First-principles data

1. β-AlIn0.25Ga0.75O3/β-Ga2O3 on β-Al0.5Ga1.5O3(001): a dielectric-dependent hybrid+SOC CBO (β-Ga2O3 − β-AlIn0.25Ga0.75O3) -0.518 eV, calculated band gap Eg of β-AlIn0.25Ga0.75O3 5.789 eV, calculated band gap Eg of β-Ga2O3 5.150 eV
2. AlP0.75Sb0.25/In0.6875Ga0.3125P on GaAs(110): HSE06+SOC CBO (In0.6875Ga0.3125P − AlP0.75Sb0.25) 0.136 eV, VBO (AlP0.75Sb0.25 − In0.6875Ga0.3125P) 0.018 eV, calculated band gap Eg of AlP0.75Sb0.25 1.540 eV, calculated band gap Eg of In0.6875Ga0.3125P 1.693 eV
3. In0.9375Ga0.0625As0.9375Sb0.0625/Al0.4375Ga0.5625Sb on Al0.4375Ga0.5625Sb(001): HSE06+SOC CBO (Al0.4375Ga0.5625Sb − In0.9375Ga0.0625As0.9375Sb0.0625) 1.271 eV, VBO (In0.9375Ga0.0625As0.9375Sb0.0625 − Al0.4375Ga0.5625Sb) -0.285 eV, calculated band gap Eg of In0.9375Ga0.0625As0.9375Sb0.0625 0.139 eV, calculated band gap Eg of Al0.4375Ga0.5625Sb 1.125 eV
4. In0.0625Al0.9375As0.25Sb0.75–Ga0.5Al0.5Sb heterointerface, coherently strained to (001)-oriented Al0.25Ga0.75Sb: HSE06+SOC CBO (Ga0.5Al0.5Sb − In0.0625Al0.9375As0.25Sb0.75) 0.060 eV, VBO (In0.0625Al0.9375As0.25Sb0.75 − Ga0.5Al0.5Sb) -0.280 eV, calculated band gap Eg of In0.0625Al0.9375As0.25Sb0.75 1.406 eV, calculated band gap Eg of Ga0.5Al0.5Sb 1.187 eV
5. GaP0.4375As0.5625–AlP0.6875As0.3125 heterointerface, coherently strained to (001)-oriented AlP0.6875As0.3125: HSE06+SOC CBO (AlP0.6875As0.3125 − GaP0.4375As0.5625) -0.595 eV, VBO (GaP0.4375As0.5625 − AlP0.6875As0.3125) 0.741 eV, calculated band gap Eg of GaP0.4375As0.5625 1.948 eV, calculated band gap Eg of AlP0.6875As0.3125 2.094 eV
6. Sn0.0625Ge0.9375–ZnSe heterointerface, coherently strained to (110)-oriented Sn0.0625Ge0.9375: HSE06+SOC (remark: this method failed a lab check: barrier for electrons) CBO (ZnSe − Sn0.0625Ge0.9375) 0.140 eV
7. InSb0.5625P0.4375–GaSb heterointerface, coherently strained to (001)-oriented GaSb: HSE06+SOC CBO (GaSb − InSb0.5625P0.4375) 0.405 eV, VBO (InSb0.5625P0.4375 − GaSb) -0.192 eV, calculated band gap Eg of InSb0.5625P0.4375 0.376 eV, calculated band gap Eg of GaSb 0.589 eV
8. In0.8125Ga0.1875P/Al0.4375Ga0.5625As0.4375P0.5625 on GaAs(001): HSE06+SOC CBO (Al0.4375Ga0.5625As0.4375P0.5625 − In0.8125Ga0.1875P) 0.216 eV, VBO (In0.8125Ga0.1875P − Al0.4375Ga0.5625As0.4375P0.5625) 0.060 eV, calculated band gap Eg of In0.8125Ga0.1875P 1.564 eV, calculated band gap Eg of Al0.4375Ga0.5625As0.4375P0.5625 1.841 eV
9. Mg0.8125Hg0.1875S–ZnSe heterointerface, coherently strained to (001)-oriented ZnSe: HSE06+SOC CBO (ZnSe − Mg0.8125Hg0.1875S) 0.233 eV, VBO (Mg0.8125Hg0.1875S − ZnSe) -1.103 eV, calculated band gap Eg of Mg0.8125Hg0.1875S 3.194 eV, calculated band gap Eg of ZnSe 2.323 eV
10. InP0.375Sb0.625/InSb on In0.75Ga0.25Sb(001): HSE06+SOC CBO (InSb − InP0.375Sb0.625) 0.253 eV, VBO (InP0.375Sb0.625 − InSb) -0.212 eV, calculated band gap Eg of InP0.375Sb0.625 0.065 eV, calculated band gap Eg of InSb 0.105 eV
11. Al0.125In0.875P–Al0.5In0.5As heterointerface, coherently strained to (001)-oriented InP: HSE06+SOC CBO (Al0.5In0.5As − Al0.125In0.875P) 0.057 eV, VBO (Al0.125In0.875P − Al0.5In0.5As) -0.201 eV, calculated band gap Eg of Al0.125In0.875P 1.573 eV, calculated band gap Eg of Al0.5In0.5As 1.429 eV
12. MgS–Mg0.3125Zn0.6875Se heterointerface, coherently strained to (001)-oriented GaAs: HSE06+SOC CBO (Mg0.3125Zn0.6875Se − MgS) -0.508 eV, VBO (MgS − Mg0.3125Zn0.6875Se) -1.435 eV, calculated band gap Eg of MgS 4.534 eV, calculated band gap Eg of Mg0.3125Zn0.6875Se 2.591 eV
13. GaAs–GaSb0.25As0.75 heterointerface, coherently strained to (001)-oriented AlAs0.9375P0.0625: HSE06+SOC CBO (GaSb0.25As0.75 − GaAs) 0.021 eV, VBO (GaAs − GaSb0.25As0.75) -0.381 eV, calculated band gap Eg of GaAs 1.300 eV, calculated band gap Eg of GaSb0.25As0.75 0.940 eV
14. Ga0.125Al0.875As–AlSb0.3125P0.6875 heterointerface, coherently strained to (001)-oriented GaAs: HSE06+SOC CBO (AlSb0.3125P0.6875 − Ga0.125Al0.875As) -0.209 eV, VBO (Ga0.125Al0.875As − AlSb0.3125P0.6875) -0.332 eV, calculated band gap Eg of Ga0.125Al0.875As 1.965 eV, calculated band gap Eg of AlSb0.3125P0.6875 1.424 eV
15. AlAs0.75Sb0.25/GaAs0.75Sb0.25 on AlP0.5Sb0.5(001): HSE06+SOC CBO (GaAs0.75Sb0.25 − AlAs0.75Sb0.25) -0.329 eV, VBO (AlAs0.75Sb0.25 − GaAs0.75Sb0.25) -0.502 eV, calculated band gap Eg of AlAs0.75Sb0.25 1.591 eV, calculated band gap Eg of GaAs0.75Sb0.25 0.761 eV
16. β-Ga1.75In0.25O3–β-Ga1.75Al0.25O3 heterointerface, coherently strained to (001)-oriented β-Ga2O3: a dielectric-dependent hybrid+SOC CBO (β-Ga1.75Al0.25O3 − β-Ga1.75In0.25O3) 0.361 eV, calculated band gap Eg of β-Ga1.75In0.25O3 4.863 eV, calculated band gap Eg of β-Ga1.75Al0.25O3 5.231 eV